With r²SCAN+rVV10 + transition-state theory with a kT/h prefactor, we obtain for a regular Si-O bond near the interface of SiO2 on the polar faces of GaN (1.3 Å into the amorphous SiO2 from interface 1, the Ga face, (0001), of GaN against SiO2, total charge 0, reaction: among the atoms of Si-O + HCl, a step that breaks O-H and forms O-H) (remark: one path at one site in one model; a more direct path may be much lower; not checked against measurements) a log₁₀ of the forward reaction rate (s⁻¹) including zero-point energy at 125 °C of 1.0, a log₁₀ of the forward reaction rate (s⁻¹) including zero-point energy at 400 °C of 6.1, a log10(k_rev/s⁻¹) with zero-point energy correction at 125 °C of -1.6 and a log10(k_rev/s⁻¹) with zero-point energy correction at 400 °C of 4.6. With DFT-HSE06, we obtain for F on O's site next to P on Si's site in ZrSiO4 (I41/amd) (charge -1, spin 1/2, about C1 symmetry, nucleus: Si with 4 O at 1.60 to 1.63 Å, 3.65 Å from the atom with the most spin) (remark: this charge is never the stable one; the isotropic part lacks core polarization) a ²⁹Si principal hyperfine coupling constant (smallest in magnitude) of -9.50 MHz, an intermediate-magnitude principal value of the ²⁹Si hyperfine tensor of -9.81 MHz and a largest-magnitude principal value of the ²⁹Si hyperfine tensor of -11.3 MHz. With DFT-r2SCAN, we obtain for V_N defect in the interface region of Si3N4 on GaN(1-100) (6.3 Å into the GaN from interface 2, at a site bonded to 4 Ga) (remark: one site in one model; the same calculation in HSE06 missed its lab check) an effective correlation energy U (negative for negative-U behavior), charge state 0 of 0.18 eV. Calculations on the metal atom (of those within 4 Å) whose 1s level changes most at an O vacancy (charge +2) in amorphous In-Ga-Zn oxide (In:Ga:Zn = 1:1:2) with r²SCAN ΔSCF (remark: not checked against measurements; a learned potential made the glass; without the cell's charged background, about 0.2 eV higher per unit of positive charge; some sites include a lasting rearrangement of the glass) yield a Zn 2p core-level shift (CLS) averaged over 22 Zn sites and referenced to the mean Zn binding energy in the defect-free film of 0.71 eV, a lowest Zn 2p binding energy shift among 22 Zn sites with respect to the Zn average in the defect-free film of -0.14 eV, a highest Zn 2p core-level shift among 22 Zn sites, relative to the mean Zn 2p binding energy of the defect-free film of 1.03 eV, a Zn 2p XPS binding-energy shift from the element's average in the defect-free film (mean over the 18 sites 3-fold coordinated by O) of 0.78 eV and a Zn 2p XPS binding-energy shift from the element's average in the defect-free film (mean over the 3 sites 4-fold coordinated by O) of 0.45 eV. With rev-vdW-DF2, we obtain for a single Nb adatom on clean AlN(10-10) (remark: the same calculation in r2SCAN+rVV10 missed its lab check on barriers; assumes that the spin changes freely along the path; functionals disagree on its spin) a minimum activation energy for surface diffusion by hopping of 0.708 eV and an adatom migration barrier for hopping in the second most favorable direction of 2.698 eV. With r²SCAN ΔSCF, we obtain for a carbon-for-oxygen substitution neighboring a niobium-for-hafnium substitution (CO–NbHf) in monoclinic hafnium oxide (charge +3, on the O site with 3 Hf at 2.04 to 2.14 Å, atom: O with 1 C at 1.50 Å, 1 Nb at 2.12 Å and 2 Hf at 2.33 to 2.51 Å, 1.5 Å from the defect) (remark: such values missed their lab check) an O 1s BE shift referenced to the same crystallographic site in the pristine host of 2.30 eV, an O 1s binding energy minus its site-averaged value in the defect-free lattice of 2.06 eV, an initial-state component of the oxygen 1s XPS chemical shift, referenced to the same crystallographic site in the defect-free host of 2.48 eV and a final-state relaxation contribution to the O 1s BE shift from the perfect-lattice value at the same site of -0.18 eV. Calculations on an O atom (bonded to 2 In and 1 Ga; to 2 In and 2 Ga without the defect; 3.17 Å from the defect) at interstitial H (charge -1; as H on metal; nearest metals Ga at 1.5 Å, Ga at 2.7 Å, Ga at 2.8 Å, Ga at 3.2 Å and Zn at 3.3 Å) in a-InGaZnO4 at a low density of 5.53 g/cm³ with DFT-r2SCAN (remark: not checked against measurements; a learned potential made the glass; usually not the lowest form at this charge; includes a lasting rearrangement of the glass; without the cell's charged background, about 0.2 eV higher per unit of positive charge; with the core hole its sign may differ) yield an O 1s BE shift (initial state only) vs. mean O BE of the defect-free film of -0.28 eV and an initial-state contribution to the O 1s binding energy shift, referenced to the same atom with no defect present of -1.15 eV. With ωB97M-V/SMD//B3LYP-D4, we obtain for the rupture of the silicon-silicon bond in SiH(OSiH3)(SiH3)-SiH3 (a molecular model of native oxide on Si) on attack by the NH2O⁻ ion in water (3 further explicit waters, etchant at 1 mol/L, associative path) (remark: this method missed its lab check) a G(TS1) − G(separated reactants) for Si–O bond formation with H transfer at 25 °C of 14.2 kJ mol⁻¹, a ΔG of the first intermediate (adduct) vs. separated reactants at 25 °C of -24.1 kJ mol⁻¹, a Gibbs free energy of TS2 (Si–Si bond cleavage) relative to the separated reactants at 25 °C of 24.4 kJ mol⁻¹, a Gibbs free energy change at 25 °C from the separated reactants to the second intermediate, with the bond broken and a new group bonded to the central atom of 3.1 kJ mol⁻¹, a Gibbs free energy of TS3 (H transfer) relative to the separated reactants at 25 °C of 31.2 kJ mol⁻¹ and a free energy of the product complex with respect to the isolated reactants at 25 °C of -115.2 kJ mol⁻¹. Calculations on an In atom (with a share of the trapped electrons; neighbours O at 2.15, 2.17, 2.21 and 2.27 Å; nearest metal In at 3.02 Å; 1.74 Å from the defect) at an O vacancy holding one H (charge -1; as H on metal; the missing O was bonded to 4 In; nearest metals In at 1.7 Å, In at 2.3 Å, In at 2.4 Å, In at 2.7 Å and In at 3.2 Å) in amorphous indium gallium oxide with an atomic In:Ga ratio of 3:1 with r²SCAN ΔSCF (remark: not checked against measurements; a learned potential made the glass; it may ionize in a larger cell; metals trap two of the electrons, and in HSE06 such forms are almost never as stable as charge +1; without the cell's charged background, about 0.2 eV higher per unit of positive charge) yield an indium 3d core-level binding energy minus its mean value in the film without defects of -0.61 eV. With r²SCAN-D4/SMD//B3LYP-D4, we obtain for the aqueous oxidation of the Ge-Si bond of GeH(SiH3)2-SiH3 (a cluster model of SiGe) by H2O2 with HF (3 further explicit waters, etchant at 1 mol/L, its parts already together, multistep oxidation) (remark: this method missed its lab check) a Gibbs free energy of the reactant complex relative to the separated reactants at 25 °C of 26.0 kJ mol⁻¹, a ΔG (separated reactants → intermediate, bond uncleaved, T = 25 °C) of 100.1 kJ mol⁻¹, a Gibbs energy of the second transition state relative to the separated reactants (Ge-O forms, Ge-Si breaks, O-O breaks and 2 H transfers, 25 °C) of 85.3 kJ/mol and a free energy of the product complex with respect to the isolated reactants at 25 °C of -384.8 kJ mol⁻¹. With rev-vdW-DF2, we obtain for the reaction (CH3)2NNH2* → N(CH3)2* + NH2* on Ir(111) precovered with 7.8 Cl per nm² (1.03 nm² cell) (remark: this method missed its lab check on clean surfaces' barriers; the barrier may be too high, as the path starts above the reactants' lowest state; the saddle has no imaginary mode on a rigid slab; the layer rearranges into a higher form than its reference, and a lower one may exist; the search may have missed a lower arrangement of the layer; any barrier to entering the layer is left out) a transition-state energy referenced to the vapour-phase reactant of 0.17 eV. Calculations on the etch step *RuCl3 + *Cl → RuCl4(g) (the Ru is an adatom, and takes Cl from the terrace) on Ru(10-10) with 1.1 Cl/nm² on the terrace (0.92 nm² cell) with rev-vdW-DF2//r²SCAN+rVV10 (remark: not checked against measurements; its electronic state is in doubt; r2SCAN+rVV10's magnetism here may be an artefact) yield a barrier height of 0.61 eV and an energy barrier of the back reaction from the adsorbed products of 0.05 eV. Calculations on Rh(100) slab, initially bare, with S surface coverage of 3.5 atoms per square nanometre (1.15 nm² cell) with r²SCAN+rVV10 (remark: its electronic state is in doubt) yield an initial mean Bader charge of surface Rh later bonded to 1 added S of -0.04 e, a mean QTAIM (Bader) atomic charge of surface Rh in the modified surface, 1 added S attached of 0.06 e, a starting mean length of the surviving Rh–Rh back bonds at surface Rh to which 1 added S will be bonded of 2.650 Å and a post-modification average Rh–Rh back-bond distance (unbroken bonds) at surface Rh sites with 1 added S of 2.670 Å. Calculations on SiH3Cl adsorbed on the mixed cobalt/silicon-terminated (100) face of CoSi already covered with 4.3 PF3 species per square nanometer (1.17 nm² cell) with RPBE//rev-vdW-DF2 (remark: a rough estimate, and no saddle; the path's top lies elsewhere) yield an E_pen through the adlayer (relative to the gas phase) of 1.63 eV. With binary-encounter-Bethe (BEB) theory on Hartree-Fock orbitals with an ωB97M-V threshold, we obtain for gaseous CClBr (name: bromochloromethylene) (remark: this method missed its lab check) a σ_max (total electron-impact ionization) of 8.67 Å². With optB88-vdW on rev-vdW-DF2 geometries, we obtain for an ordered monolayer of the carboxylic acid C3H6O2 (R-COOH → RCOO* + ½ H2, R = ethyl) on bare Ta(110) (5.21 molecules per nm², 2 per cell) (remark: not checked against measurements; a carboxylate has bent over, and binds through its carbon too) a monolayer formation energy per molecule from the uncoated substrate and the vapor (negative values favorable) of -3.36 eV.